Simulation summary

orthorhombic Co4Ir2MoTi [Cmmm, #65]
functional: SevenNet-l3i5 (machine-learned potential)
lowest optical-branch frequency at the BZ center (negative for an imaginary mode): 21.05 cm^-1

Ba4SbBr5 [C2/m]
functional: PBEsol
lowest optical-branch frequency at the BZ center (negative for an imaginary mode): 19.20 cm^-1
⟨ε∞⟩: 4.443
direction-averaged n(0): 2.108